Calculated properties

We ran r2SCAN+D4 on Ba2CuAu (space group P63/mmc) (+1.5% uniaxial strain along [1-100]) and found that its density of states within about 0.2 eV of the Fermi level is 0.646 states/eV per atom, its energy relative to the unstrained cell is 0.935 meV/atom and its uniaxial stress, positive in tension is 0.533 GPa. We ran HSE06 hybrid DFT on orthorhombic MoCrB₂ (space group Amm2, no. 38) and found that its density of states within about 0.2 eV of the Fermi level is 0.369 states/eV per atom and its mean Fermi velocity is 5.703 10⁵ m/s. We ran r2SCAN meta-GGA on orthorhombic PtAu₂Cu (space group Cmmm, no. 65) and found that its density of states within about 0.2 eV of the Fermi level is 0.304 states/eV per atom, its mean Fermi velocity is 8.466 10⁵ m/s, its Drude plasma energy (mean over directions) is 6.738 eV and its resistivity times mean free path, ρλ (mean over directions) is 10.54 10⁻¹⁶ Ω m². We ran WC on orthorhombic Ti₃WPd₂ (space group Cmmm, no. 65) and found that its density of states within about 0.2 eV of the Fermi level is 0.963 states/eV per atom. When TiMnPt2 (space group I4/mmm) is calculated with DFT (PBEsol), the density of states within about 0.2 eV of the Fermi level is 0.753 states/eV per atom, the mean Fermi velocity is 3.629 10⁵ m/s, the spin polarisation near the Fermi level is -41.05 %, the shear modulus (Hill average) is 101.7 GPa, the Young's modulus (Hill average) is 262.4 GPa and the elastic constant C11 is 283.7 GPa. We ran vdW-DF-cx on TiAl3-type Pd3In (space group I4/mmm) and found that its density of states within about 0.2 eV of the Fermi level is 0.426 states/eV per atom and its mean Fermi velocity is 6.179 10⁵ m/s. When TaIr (space group P4/mmm) (+1.5% uniaxial strain along [100]) is calculated with DFT-LDA, the density of states within about 0.2 eV of the Fermi level is 0.715 states/eV per atom, the mean Fermi velocity is 6.517 10⁵ m/s, the energy relative to the unstrained cell is 4.053 meV/atom and the uniaxial stress, positive in tension is 5.454 GPa. When BaMg (space group P4/mmm) is calculated with r2SCAN meta-GGA, the density of states within about 0.2 eV of the Fermi level is 0.827 states/eV per atom, the mean Fermi velocity is 5.250 10⁵ m/s, the Drude plasma energy (mean over directions) is 3.952 eV, the Drude plasma energy (in the basal plane) is 3.957 eV, the Drude plasma energy (along c) is 3.943 eV and the resistivity times mean free path, ρλ (mean over directions) is 18.18 10⁻¹⁶ Ω m². We ran SCAN on hexagonal ScIrSi (space group P6̄2m, no. 189) and found that its density of states within about 0.2 eV of the Fermi level is 0.294 states/eV per atom. When hexagonal Mn₃Ge (space group P6₃/mmc, no. 194) (+2.4% biaxial strain in the (0001) plane) is calculated with DFT (PBEsol), the density of states within about 0.2 eV of the Fermi level is 1.242 states/eV per atom, the spin polarisation near the Fermi level is 43.49 %, the largest spin moment on one atom is 1.513 μB, the energy relative to the unstrained cell is 16.47 meV/atom and the mean in-plane stress, positive in tension is 9.306 GPa. When unstrained Mn3Ge (hexagonal, P63/mmc) is measured, the ordered moment is 2 μB (for Mn, neutron diffraction). We ran HSEsol on cubic TaIr₇ (space group Fm3̄m, no. 225) and found that its density of states within about 0.2 eV of the Fermi level is 0.609 states/eV per atom, its shear modulus (Hill average) is 265.5 GPa, its Young's modulus (Hill average) is 651.8 GPa, its elastic constant C11 is 663.9 GPa, its elastic constant C12 is 265.8 GPa and its elastic constant C44 is 322.0 GPa. When tetragonal PtCu₂Al (space group P4/mmm, no. 123) (on the lattice of NiCu2Al) is calculated with DFT (PBEsol), the density of states within about 0.2 eV of the Fermi level is 0.371 states/eV per atom and the mean Fermi velocity is 6.540 10⁵ m/s. When cubic niobium monoxide (space group Pm3̄m, no. 221) is calculated with WC, the density of states within about 0.2 eV of the Fermi level is 0.375 states/eV per atom. When Zr5Ru3 (space group P4/mmm) (-0.75% uniaxial strain along [110]) is calculated with r2SCAN+SOC, the density of states within about 0.2 eV of the Fermi level is 0.651 states/eV per atom, the energy relative to the unstrained cell is 0.507 meV/atom and the uniaxial stress, positive in tension is -1.189 GPa. When cubic RuCuP (space group F4̄3m, no. 216) is calculated with optB88-vdW, the density of states within about 0.2 eV of the Fermi level is 0.525 states/eV per atom and the mean Fermi velocity is 5.903 10⁵ m/s. When orthorhombic CoPt (space group Pmma, no. 51) is calculated with r2SCAN meta-GGA, the density of states within about 0.2 eV of the Fermi level is 0.725 states/eV per atom, the mean Fermi velocity is 3.663 10⁵ m/s, the spin polarisation near the Fermi level is -61.02 % and the largest spin moment on one atom is 2.219 μB. Experiment gives CoPt (CuAuI type, P4/mmm) an ordered moment of 1.6 μB (for Co, atomically ordered). When Ag6In (space group C2/m) (on the lattice of Ag6Al) is calculated with SG4, the density of states within about 0.2 eV of the Fermi level is 0.273 states/eV per atom. We ran SCAN+rVV10 on hexagonal NbPdGe (space group P6̄m2, no. 187) (on the lattice of HfPdGe) and found that its density of states within about 0.2 eV of the Fermi level is 0.691 states/eV per atom and its mean Fermi velocity is 3.050 10⁵ m/s. When monoclinic Ir₂Rh₂Cu (space group Cm, no. 8) (at 20 GPa) is calculated with HSE06 hybrid DFT, the density of states within about 0.2 eV of the Fermi level is 0.692 states/eV per atom. We ran DFT (PBEsol) on cubic HfIr₂In (space group Fm3̄m, no. 225) and found that its density of states within about 0.2 eV of the Fermi level is 0.929 states/eV per atom and its mean Fermi velocity is 3.227 10⁵ m/s. We ran HISS on cubic Nb₃W₅ (space group Im3̄m, no. 229) and found that its density of states within about 0.2 eV of the Fermi level is 0.484 states/eV per atom. When rhombohedral Zr₃Nb₃Ir₂ (space group R32, no. 155) (on the lattice of Ti3Nb3Ir2) is calculated with WC, the density of states within about 0.2 eV of the Fermi level is 0.743 states/eV per atom. We ran BEEF-vdW on orthorhombic Ru₂AgCu₃ (space group Amm2, no. 38) (at 3 GPa) and found that its density of states within about 0.2 eV of the Fermi level is 1.235 states/eV per atom. We ran DFT (PBEsol) on WNi4 (space group I4/m) (-2% uniaxial strain along [100]) and found that its density of states within about 0.2 eV of the Fermi level is 0.938 states/eV per atom, its energy relative to the unstrained cell is 2.846 meV/atom and its uniaxial stress, positive in tension is -3.879 GPa.